Simulation summary

formula  system  method  Bader charge of the reacting Ru atom at the transition state [e]  Bader charge of the reacting O atom at the transition state [e]  Bader charge of the reacting Al atom at the transition state [e]  Bader charge of the reacting C atom at the transition state [e]
bare Ru(0001) surface  reaction [C2H3O2]* + AlMe2(OiPr) → Me* + [C2H3O2]AlMe(OiPr)* (AlMe2(OiPr) = isopropoxodimethylaluminium) at a full inhibitor layer of acetic acid (bound by AcOH → C2H3O2* + ½ H2; 7.6 per nm²), less one molecule per cell,, supercell area of 1.57 nm²  r2SCAN+rVV10  0.14  -1.27  2.50  -0.65